Compound	Case	Method	Remark	Result
a-SiO2 with a surface OH coverage of 4.1 per nm²	reaction benzaldehyde → C7H6O* (in which the surface's O-Si bond parts), 1.45 nm² cell	rev-vdW-DF2//r2SCAN+rVV10	r2SCAN+rVV10 missed its lab check on barriers; one patch of a glass that a learned potential made; the slab has a lower form	activation barrier (from the adsorbed state) 2.02 eV; transition-state energy (relative to the separated reactants) 0.76 eV
otherwise clean silicon (001)-(2×1) surface	reaction AlCl2* → AlCl* + Cl* (decomposition of an adsorbed fragment; the group's Cl moves to a surface Si atom that is two bonds from its site, and its Al atom bonds to a surface Si atom that is three or more bonds from its site) at the two atoms of one dimer (Si-AlCl2 and Si-Cl), 2.36 nm² cell	rev-vdW-DF2//r2SCAN+rVV10	r2SCAN+rVV10 missed its lab check on barriers; the saddle may be that of another motion; the surface rearranged as it relaxed	activation barrier (from an intermediate) 0.33 eV; reverse barrier (from an intermediate) 0.34 eV; overall barrier (largest rise from any state to a later one) 0.33 eV